| compound | system | functional | remark | result |
|---|---|---|---|---|
| Si(110) with a full layer of F, one on each top Si atom | etch step Br(g) → Br (on its neighbour Si), with the surface's Si-Si parted (the first reaction of Br• near the Si-Si chain bond of (*Si)(*SiF)2SiF), 1.25 nm² surface cell | HSE06-D3(BJ)//r2SCAN+rVV10 with a ωB97M-V cluster correction | not checked against measurements; without the halogen atom's spin-orbit coupling | E(product) − E(separated reactants) -1.08 eV |
| the reaction CNH* → CN* + H* on Ni/Si-terminated NiSi(111) | - | optB88-vdW//rev-vdW-DF2 | not checked against measurements | reaction energy with each species adsorbed separately -0.29 eV |